Computed values

PBE+D3(BJ) run on HfSSe (P21/m) finished: average volume per atom = 23.0 Å3/atom
PBEsol run on wurtzite GaN (P63mc), -0.5% biaxial strain in the (0001) plane finished: energy relative to the unstrained structure = 0.822 meV per atom, direction-averaged in-plane stress σip (positive for tension) = -2.188 GPa
HSEsol run on LaAlO3 (P3m1) finished: calculated E_gap = 3.76 eV; vs measured: LaAlO3 (perovskite, R-3c): band gap 5.6 eV
HSE06 run on Li4I3Cl (Pm-3m) finished: calculated smallest valence-to-conduction band gap at the same k-point = 5.394 eV
HSE06@PBE run on W4SeTe7 (P3m1), -2% biaxial strain in the (0001) plane finished: calculated E_gap = 1.00 eV
optB88-vdW run on Mo2W (P-3m1) (remark: without LO-TO splitting) finished: top zone-centre optical mode = 231 1/cm
PBEsol run on Zr3Si3N8 (R3), +1.2% equibiaxial strain in (0001) finished: calculated E_gap = 2.37 eV
WC run on MoNb2S5Se, two-dimensional structure (remark: doubtful) finished: E_vac − E_VBM = 5.99 eV